Simulation summary

We ran PBEsol + harmonic transition-state theory on rescaled r2SCAN geometries and vibrations on interstitial chlorine diffusion in niobium metal (Nb) in Im-3m, cubic (under 1 bar of Cl2, as if the solution stayed dilute and no compound formed) (remark: not checked against measurements) and found that its log10 of the permeability in atoms/(m s) (100 °C) is -9.0, its log10 of the permeability in atoms/(m s) (400 °C) is 2.8 and its log10 of the permeability in atoms/(m s) (800 °C) is 8.3. When the recoil ejection of SiF2 from the surface of reconstructed amorphous Si3N4 with NH2 and NH, plus 6.9 HF per nm² (kick along the outward normal to the group SiF2 as a whole, which has 2 Si-N bonds to the surface and whose Si lies 3.41 Å below the highest atom, 1.16 nm² cell at 0 K, one trajectory after a recoil of 14.59 eV, the departing fragment being the kicked atoms with any ligands that hung on them, less any that have broken away) is calculated with r2SCAN molecular dynamics (remark: a learned potential made the glass), the kinetic energy of the departing fragment along the normal (at 8.26 fs) is 12.18 eV, the kinetic energy of the departing fragment along the normal (at 17.06 fs) is 8.45 eV, the kinetic energy of the departing fragment along the normal (at 29.06 fs) is 4.60 eV, the kinetic energy of the departing fragment along the normal (at 47.06 fs) is 1.50 eV, the kinetic energy of the departing fragment along the normal (at 79.44 fs) is 0.52 eV and the kinetic energy of the departing fragment along the normal (at 120.56 fs) is 0.55 eV. We ran rev-vdW-DF2 on a 3-atom Mn nanocluster on the (101) face of α-cristobalite SiO2 carrying 2.4 Me3SiO groups/nm² and 2.4 OH groups/nm² (lowest form found, unreacted with the surface) (remark: the same calculation in r2SCAN+rVV10 missed its lab check; an atom lies within the surface; may include a change of the surface itself; includes the cost of raising sunken adatoms to the surface; rests on an intact structure that is metastable against reacting with the surface; its magnetic state differs between methods) and found that its binding energy per atom against isolated adatoms (positive if bound) is 0.68 eV and its energy to detach one atom as an isolated adatom is 1.42 eV. We ran HSE06 hybrid DFT on a carbon–tin defect pair (C_{P}–Sn_{In}) in ZB indium(III) phosphide (in its lowest form at each charge) and found that its change in formation energy at a hydrostatic volume change of -1.5% (charge 0) is -156 meV, its change in formation energy at a hydrostatic volume change of +1.5% (charge 0) is 150 meV, its change in formation energy at -2% biaxial strain in the (001) plane in the most favourable orientation (charge 0) is -190 meV, its change in formation energy at +2% biaxial strain in the (001) plane in the most favourable orientation (charge 0) is 188 meV, its change in formation energy at -1% strain under uniaxial stress along [110] in the most favourable orientation (charge 0) is -49 meV and its change in formation energy at +1% strain under uniaxial stress along [110] in the most favourable orientation (charge 0) is 44 meV.